First-principles data

HSE06 gives Ga on Al's site next to a vacancy of Al in θ-Al2O3 (C2/m) (charge -2, spin 1/2, on the Al site with 4 O at a mean 1.77 Å and the Al site with 4 O at a mean 1.77 Å, about C1 symmetry, nucleus: Al with 6 O at 1.81 to 2.09 Å, part of the defect, 6.33 Å from the atom with the most spin) (remark: the isotropic part lacks core polarization) a smallest-magnitude principal component of A(²⁷Al) of -0.09 MHz, a principal ²⁷Al hyperfine coupling of second-largest magnitude of 0.11 MHz and a largest-magnitude principal component of A(²⁷Al) of -0.11 MHz.